{"compound": "h-BN", "space_group": "P63/mmc", "system": "B on N's site, at the measured lattice, charge -1, spin 1/2, about C3v symmetry, nucleus: N with 3 B at 1.44 to 1.45 Å, 3.27 Å from the atom with the most spin, mean of 3 alike", "method": "HSE06", "net p spin on the atom (in its PAW sphere) [electrons]": 0.010}
{"compound": "alpha-Al2O3", "system": "Rh_Al, charge -2, spin 1, about C3 symmetry, nucleus: O with 3 Al at 1.78 to 1.91 Å and 1 Rh at 2.27 Å, 2.27 Å from the atom with the most spin, mean of 3 alike", "method": "HSE06", "net p spin on the atom (in its PAW sphere) [electrons]": 0.045}
{"compound": "w-AlN", "system": "Mg_Al-C_N associate, charge -1, spin 1/2, about C3v symmetry, nucleus: N with 4 Al at 1.88 to 1.92 Å, 2.94 Å from the atom with the most spin, mean of 3 alike", "method": "HSE06", "net p spin on the atom (in its PAW sphere) [electrons]": 0.027}
{"compound": "beta-Si3N4", "system": "Ti_Si-C_Si associate, charge -3, spin 1/2, about C1 symmetry, nucleus: N with 2 Si at 1.67 Å and 1 Ti at 2.04 Å, 2.04 Å from the atom with the most spin", "method": "HSE06", "net p spin on the atom (in its PAW sphere) [electrons]": -0.006}
{"compound": "quartz-type GeO2", "system": "V_O-Hf_Ge associate, charge +1, spin 1/2, about C1 symmetry, nucleus: O with 2 Ge at 1.74 to 1.75 Å, 3.36 Å from the atom with the most spin", "method": "HSE06", "remark": "this charge is never the stable one", "net p spin on the atom (in its PAW sphere) [electrons]": 0.003}
{"compound": "β-Ga2O3", "system": "Si_Ga-Ca_Ga associate, charge +1, spin 1/2, on the Ga site with 4 O at a mean 1.84 Å and the Ga site with 6 O at a mean 2.00 Å, about C1 symmetry, nucleus: O with 3 Ga at 1.84 to 1.96 Å, 2.84 Å from the atom with the most spin", "method": "HSE06", "net p spin on the atom (in its PAW sphere) [electrons]": 0.040}
{"compound": "o-HfO2", "space_group": "#29", "system": "Ti_Hf, charge -2, spin 1, about C1 symmetry, nucleus: O with 3 Hf at 2.11 to 2.17 Å and 1 Ti at 2.19 Å, 2.19 Å from the atom with the most spin", "method": "HSE06", "remark": "the electron may be partly the host's own", "net p spin on the atom (in its PAW sphere) [electrons]": 0.002}